First-principles data

Compound  Space group  Case  Method  Remark  Result
antiperovskite Mn3AgN  Pm-3m  -  r2SCAN meta-GGA  not the ground state  net magnetization 2.19 μB/atom
Co6ZnGaGe4  P6/mmm  -  HSE06 hybrid DFT  -  computed electronic band gap 0.00 eV
KAlSeTe  I2_12_12_1  under uniaxial strain of +3.6% in the [010] direction, other dimensions fixed  PBEsol+D3(BJ)  doubtful: it relaxed to a cell whose proportions differ from the given one's by over 8%  computed electronic band gap 2.18 eV
WRu3Al2  P4/mmm  +2% (100) biaxial strain  GGA-PBEsol  -  average volume per atom 14.0 Å³ per atom
Fe2Mn3Ni  C2/m  -  PET-OMat-S (machine-learned potential)  not the ground state  bulk modulus B_0 121 GPa
SnGeSSe  Pmmn  under 0.5 GPa  DFT-LDA  -  average volume per atom 22.0 Å³ per atom
AlBiO4  Cmmm  -  SevenNet-l3i5 (machine-learned potential)  -  average volume per atom 11.7 Å³ per atom
La3Hg2  I4/mmm  -  GGA-PBEsol  -  formation energy from the elements -0.44 eV per atom